DFT results

We ran G0W0 with spin-orbit coupling on ordered Al₂CSe₀.₅S₀.₅ [I4̄, #82] and found that its calculated band gap is 2.7 eV.
We ran HSE06 on ZnTa2O6 [P42/mnm] and found that its calculated band gap is 4.5 eV. In the lab, ZnTa2O6 (Pbcn) shows a band gap of 4.36 eV.
When Ga₃BSe₆ [P31m, #157] is calculated with HSE06, the calculated band gap is 1.1 eV.
When W₃PoTe₁₂O₄₈ [P1̄, #2] is calculated with an optimally tuned hybrid with spin-orbit coupling, the calculated band gap is 3.4 eV.
We ran r²SCAN+rVV10 on AuCsTeS₂ [C2/m, #12] and found that its calculated band gap is 1.2 eV.
We ran r²SCAN+U on Bi₂LuO₄Cl [P4/mmm, #123] and found that its calculated band gap is 1.8 eV.
When Al₇Cd₃B₁₂ [P3m1, #156] is calculated with r2SCAN, the calculated band gap is 0.0 eV.
We ran HSE06 on VLi₂F₆ [R3̄, #148] and found that its calculated band gap is 2.7 eV.
When (H3O)3Cd3(HCl)3I6ClF2 [Cm] is calculated with HSE06, the calculated band gap is 3.3 eV.
When AlCo₈Fe₇ [Pm3̄m, #221] is calculated with r2SCAN, the calculated band gap is 0.0 eV.
We ran r²SCAN+rVV10 on WTiN₄H₂ [Pm, #6] and found that its calculated band gap is 1.5 eV.
We ran HSEsol on wurtzite-derived BeCN₂ and found that its calculated band gap is 6.8 eV.
We ran HSE06 on cesium pertechnetate [Pbcn, #60] and found that its calculated band gap is 5.0 eV.
We ran HSE06 on Si2SeS3 [Cccm] and found that its calculated band gap is 3.1 eV.
When ReLa₂O₅ [I4/m, #87] is calculated with HSE06, the calculated band gap is 2.1 eV.
When Ga2Al7As9 [P31m] is calculated with HSE06, the calculated band gap is 2.1 eV.
When zirconium trichloride [C2/m, #12] is calculated with HSE06, the calculated band gap is 1.3 eV.
When ZrHf₂O [Cc, #9] is calculated with r2SCAN, the calculated band gap is 0.0 eV.
We ran r²SCAN+rVV10 on RhSbS [Pca21] and found that its calculated band gap is 1.1 eV.
We ran r2SCAN on ordered Hg₀.₂₅Cd₀.₅Zn₀.₂₅O [I4̄, #82] and found that its calculated band gap is 0.0 eV.
When thallium(III) chloride [R3̄c, #167] is calculated with r²SCAN+rVV10, the calculated band gap is 1.3 eV.
When Ba₅Sr₂O₉ [P1̄, #2] is calculated with r2SCAN, the calculated band gap is 3.1 eV.
We ran r2SCAN on KYPd6Se8 [Pm-3] and found that its calculated band gap is 0.3 eV.
When Sr₃LuB₃O₉ [R3̄, #148] is calculated with HSE06, the calculated band gap is 6.4 eV.
When SrGe₂B₂O₈ [Pnma, #62] is calculated with HSE06, the calculated band gap is 5.9 eV.
We ran an optimally tuned hybrid on B₅C₂N₅ [Cm, #8] and found that its calculated band gap is 3.2 eV.
When TiRhLaPbO₆ [Pc, #7] is calculated with HSE06, the calculated band gap is 2.7 eV.
When Ag₂SrSiS₄ [I222, #23] is calculated with HSE06 with spin-orbit coupling, the calculated band gap is 1.7 eV. In experiments on Ag2SrSiS4 (tetragonal, I-42m), the band gap is 2.08 eV.
We ran DD-r²SCANH with spin-orbit coupling on TiZr₂Pb₃O₉ [P3m1, #156] and found that its calculated band gap is 4.1 eV.
When HfBa₂GeO₆ [Fm3̄m, #225] is calculated with HSE06, the calculated band gap is 5.9 eV.
When Bi2Hf24Zr11Ge11O96 [Imm2] is calculated with HSE06, the calculated band gap is 2.2 eV.
When ZnSiS₃ [P1̄, #2] is calculated with HSE06, the calculated band gap is 4.0 eV.